Computed values

PbSi3C4 (space group No. 8) by GFN1-xTB (tight binding) => lowest zone-center optical phonon frequency (negative if imaginary) 117.1 cm^-1
GeSnO3 (space group No. 38), at a pressure of 2.5 GPa by DFT-PBE => lowest zone-center optical phonon frequency (negative if imaginary) -218.7 cm^-1
hexagonal close-packed zinc, +2.25% (11-20) biaxial strain by DFT-r2SCAN => lowest zone-center optical phonon frequency (negative if imaginary) 69.03 cm^-1
Ta4BC (space group No. 97) by PET-OMAD-S (machine-learned potential) => lowest zone-center optical phonon frequency (negative if imaginary) 67.07 cm^-1
MgZn2Te3 (space group No. 186) by DFT-r2SCAN => lowest zone-center optical phonon frequency (negative if imaginary) 21.62 cm^-1
Cu4SnP4 (space group P-43m) by PET-MAD-S 1.6 (machine-learned potential) => lowest zone-center optical phonon frequency (negative if imaginary) 56.81 cm^-1
sodium carbonate (space group No. 12), +1.5% biaxial (001) strain at constant perpendicular cell length by DFT-r2SCAN => lowest zone-center optical phonon frequency (negative if imaginary) -57.10 cm^-1, mean electronic dielectric constant ε∞ 2.256, directionally averaged long-wavelength refractive index 1.502; vs expt.: unstrained Na2CO3 (C2/m): refractive index = 1.535 (powder)
TaW7 (space group No. 65) by DFT-PBEsol => lowest zone-center optical phonon frequency (negative if imaginary) 48.46 cm^-1
ScAg2 (space group I4/mmm) by PET-OMat-S (machine-learned potential) => lowest zone-center optical phonon frequency (negative if imaginary) 118.6 cm^-1
TiCuAl4 (space group No. 67) by EAM (force field) (remark: doubtful: it relaxed to a cell whose proportions differ from the given one's by over 8%) => lowest zone-center optical phonon frequency (negative if imaginary) -59.28 cm^-1
CoPdF4 (space group Cmmm) by SevenNet-0 (machine-learned potential) => lowest zone-center optical phonon frequency (negative if imaginary) 67.99 cm^-1
GeSiO4 (space group Cmmm), -0.8% biaxial strain in the (001) plane by DFT-PBE => lowest zone-center optical phonon frequency (negative if imaginary) 182.9 cm^-1